formula	case	functional	remark	thermodynamic energy threshold E_thr at 0 K [eV]
gas-phase ion-pair formation e⁻ + Hf(NH2)(NMe2)3 → Hf(NMe2)3⁺ + NH2⁻ + e⁻	-	B2GP-PLYP-D3(BJ)//ωB97X-D3(BJ)	not checked against measurements	9.15
electron-impact ion-pair formation from gas-phase C6F14 giving CF3CF2CF2CF2CF2CF2⁺ and F⁻	parent molecule: perfluorohexane	r2SCAN-D4//ωB97X-D3(BJ)	not checked against measurements	10.75
gas-phase dissociative ionization e⁻ + Cu(OiPr) → Cu + OiPr⁺ (rearranged) + 2 e⁻	-	ωB97M-V//ωB97X-D3(BJ)	not checked against measurements; unsure, as CCSD(T) disagrees	8.20
gas-phase dissociative electron attachment e⁻ + SeHMe → SeMe + H⁻	-	PBE0-D3(BJ)//ωB97X-D3(BJ)	not checked against measurements	2.50
dissociative ionization of gas-phase VOCl by electron impact to give VO⁺ + Cl + 2e⁻	-	B2GP-PLYP-D3(BJ)//ωB97X-D3(BJ)	not checked against measurements	11.65
gas-phase ion-pair formation e⁻ + c-C4F8 → c-C4F7⁺ + F⁻ + e⁻	parent molecule: octafluorocyclobutane	PBE0-D3(BJ)//ωB97X-D3(BJ)	not checked against measurements	11.64
the gas-phase dissociative electron attachment e⁻ + 4-MeOC6H4NH2 → C6H6NO⁻ (SMILES Nc1ccc([O])cc1) + CH3	parent molecule: 4-methoxyaniline	PBE0-D3(BJ)//ωB97X-D3(BJ)	not checked against measurements	0.73
SnO + O⁻ channel of DEA to gaseous SnO2	-	r2SCAN-D4//ωB97X-D3(BJ)	not checked against measurements	1.12
dissociative electron attachment to gas-phase Ge(SiH3)2 producing Ge(SiH3)⁻ and SiH3	-	B2GP-PLYP-D3(BJ)//ωB97X-D3(BJ)	not checked against measurements	0.92
the gas-phase dissociative ionization e⁻ + RhMe(CO)3 → Rh(CO)3 + CH3⁺ + 2 e⁻	-	PBE0-D3(BJ)//ωB97X-D3(BJ)	not checked against measurements	12.30
F⁺ fragment ion production via e⁻ + SiH2F2 → SiH2F + F⁺ + 2e⁻ in the gas phase	-	ωB97M-V//ωB97X-D3(BJ)	not checked against measurements	24.25
H⁺ fragment ion production via e⁻ + SnH(SiH3) → Sn(SiH3) + H⁺ + 2e⁻ in the gas phase	-	CCSD(T)//ωB97X-D3(BJ)	not checked against measurements	16.16
gas-phase dissociative electron attachment e⁻ + Ti(NHMe)(OMe)3 → Ti(OMe)3 + NHMe⁻	-	ωB97M-V//ωB97X-D3(BJ)	not checked against measurements	2.64
gas-phase ion-pair formation e⁻ + CH2(SiMe3)2 → (CH3)3SiCH2Si(CH2)(CH3)2⁺ (rearranged) + H⁻ + e⁻	parent molecule: bis(trimethylsilyl)methane	CCSD(T)//ωB97X-D3(BJ)	not checked against measurements	9.50
gas-phase dissociative ionization e⁻ + PdCl2(PMe3) → PdCl2⁺ + PMe3 + 2 e⁻	-	ωB97M-V//ωB97X-D3(BJ)	not checked against measurements	13.66
the gas-phase dissociative ionization e⁻ + Ti(NEtMe)3 → Ti(NEtMe)2⁺ (rearranged) + NEtMe + 2 e⁻	-	PBE0-D3(BJ)//ωB97X-D3(BJ)	not checked against measurements	8.61
gas-phase dissociative electron attachment e⁻ + Ru(CO)2(CNMe) → Ru(CO)2⁻ + CNMe	CNMe: methyl isocyanide	r2SCAN-D4//ωB97X-D3(BJ)	not checked against measurements	0.51
the gas-phase dissociative ionization e⁻ + SnH2(OMe) → SnH(OMe)⁺ + H + 2 e⁻	-	B2GP-PLYP-D3(BJ)//ωB97X-D3(BJ)	not checked against measurements	9.90
the gas-phase dissociative ionization e⁻ + MoO2(OMe)2 → MoO2(OMe)⁺ + OCH3 + 2 e⁻	-	PBE0-D3(BJ)//ωB97X-D3(BJ)	not checked against measurements	12.62
gas-phase dissociative ionization e⁻ + HfF(NMe2) → HfF⁺ + NMe2 + 2 e⁻	-	PBE0-D3(BJ)//ωB97X-D3(BJ)	not checked against measurements	10.94
gas-phase dissociative ionization e⁻ + AlH2Ph → AlHPh + H⁺ + 2 e⁻	-	r2SCAN-D4//ωB97X-D3(BJ)	not checked against measurements	17.06
gas-phase ion-pair formation e⁻ + Rh(Me-amd)(C2H4)2 → Rh(C2H4)2⁺ + Me-amd⁻ + e⁻	Me-amd: N,N'-dimethylacetamidinato	PBE0-D3(BJ)//ωB97X-D3(BJ)	not checked against measurements; a ground state's spin is unsure	8.44
electron-impact ion-pair formation from gas-phase ZnH(NiPr2) giving Zn(NiPr2)⁺ and H⁻	-	ωB97M-V//ωB97X-D3(BJ)	not checked against measurements; a ground state's spin is unsure	9.75
H atom elimination from SiH2(AsH3) upon gas-phase electron capture to leave the SiH(AsH3)⁻ anion	-	PBE0-D3(BJ)//ωB97X-D3(BJ)	not checked against measurements; a ground state's spin is unsure	2.39